First-principles data

Compound  Symmetry  System  Method  Result
Cd1 I6 In1 Rb1  P312, trigonal  -  hybrid DFT (HSE06)  calculated band gap 2.7 eV
Cd1 Mg2 N2  I4/mmm, tetragonal  (110) face, 4.4 Å thin film  DFT (r2SCAN)  electron affinity χ 3.5 eV